DFT results

Compound; Space group; Method; Result
InZn2Se4; No. 82; r2SCAN+rVV10; heat of formation -0.59 eV/atom
HgCu2GeTe2Se2; No. 5; Boltzmann equation in r2SCAN+rVV10; "proportion of κ_lat due to interband phonon tunnelling at 300 K (r2SCAN with vdW interactions) 4.56 %; mean relative phonon linewidth at 300 K (dispersion-corrected r2SCAN) 3.0 %"
PdRhB; No. 43; r2SCAN; "mass density 10.09 g/cm^3; E_hull (compound itself excluded from the hull) -16 meV atom⁻¹; E_coh 5.60 eV/atom; DOS at EF 0.416 per eV per atom"
CaO2; No. 139; DD-RSH-CAM; calculated Eg^dir − Eg (DD-RSH-CAM) 0.00 eV